{"compound": "AgZnAl₂", "space_group": "R3̄m, no. 166", "method": "r2SCAN", "ħω_p [eV]": 7.48, "√⟨v_F²⟩ [×10⁵ m/s]": 11.3, "interconnect figure of merit ρλ [×10⁻¹⁶ Ω m²]": 10.7, "minimum plasma frequency [eV]": 5.46, "largest intraband plasma frequency [eV]": 8.31, "product of resistivity and electron mean free path along the most favourable axis [×10⁻¹⁶ Ω m²]": 9.01}
{"compound": "LiMn₂ZrSe₆", "space_group": "P3̄m1, no. 164", "method": "r2SCAN+rVV10", "ħω_p [eV]": 1.69, "√⟨v_F²⟩ [×10⁵ m/s]": 3.45, "interconnect figure of merit ρλ [×10⁻¹⁶ Ω m²]": 64.4, "minimum plasma frequency [eV]": 0.69, "largest intraband plasma frequency [eV]": 2.02, "product of resistivity and electron mean free path along the most favourable axis [×10⁻¹⁶ Ω m²]": 46.5}
{"compound": "La₆Rh₃Sn", "space_group": "P2₁/m, no. 11", "method": "r2SCAN", "ħω_p [eV]": 1.60, "√⟨v_F²⟩ [×10⁵ m/s]": 1.94, "interconnect figure of merit ρλ [×10⁻¹⁶ Ω m²]": 41.0, "minimum plasma frequency [eV]": 1.38, "largest intraband plasma frequency [eV]": 1.72, "product of resistivity and electron mean free path along the most favourable axis [×10⁻¹⁶ Ω m²]": 36.5}
{"compound": "La₃Zr", "space_group": "I4/mmm, no. 139", "method": "r2SCAN", "ħω_p [eV]": 4.00, "√⟨v_F²⟩ [×10⁵ m/s]": 3.92, "interconnect figure of merit ρλ [×10⁻¹⁶ Ω m²]": 12.9, "minimum plasma frequency [eV]": 3.93, "largest intraband plasma frequency [eV]": 4.12, "product of resistivity and electron mean free path along the most favourable axis [×10⁻¹⁶ Ω m²]": 12.9}
{"compound": "C15b LaMgNi₄", "method": "r2SCAN", "ħω_p [eV]": 3.16, "√⟨v_F²⟩ [×10⁵ m/s]": 3.02, "interconnect figure of merit ρλ [×10⁻¹⁶ Ω m²]": 16.4, "current spin polarisation P [%]": -30}
{"compound": "Sr₂AgZrSe₅", "space_group": "Cmc2₁, no. 36", "method": "r2SCAN+rVV10", "ħω_p [eV]": 1.64, "√⟨v_F²⟩ [×10⁵ m/s]": 2.61, "interconnect figure of merit ρλ [×10⁻¹⁶ Ω m²]": 50.3, "minimum plasma frequency [eV]": 0.60, "largest intraband plasma frequency [eV]": 2.11, "product of resistivity and electron mean free path along the most favourable axis [×10⁻¹⁶ Ω m²]": 33.1}
{"compound": "Ni₆Cu₅Ge", "space_group": "Immm, no. 71", "method": "r2SCAN", "ħω_p [eV]": 5.06, "√⟨v_F²⟩ [×10⁵ m/s]": 4.32, "interconnect figure of merit ρλ [×10⁻¹⁶ Ω m²]": 9.05, "minimum plasma frequency [eV]": 4.57, "largest intraband plasma frequency [eV]": 5.68, "product of resistivity and electron mean free path along the most favourable axis [×10⁻¹⁶ Ω m²]": 7.68}
{"compound": "LaPt₂As₂", "space_group": "P4/nmm, no. 129", "method": "r2SCAN", "ħω_p [eV]": 3.85, "√⟨v_F²⟩ [×10⁵ m/s]": 6.67, "interconnect figure of merit ρλ [×10⁻¹⁶ Ω m²]": 22.9, "minimum plasma frequency [eV]": 2.50, "largest intraband plasma frequency [eV]": 4.37, "product of resistivity and electron mean free path along the most favourable axis [×10⁻¹⁶ Ω m²]": 17.7}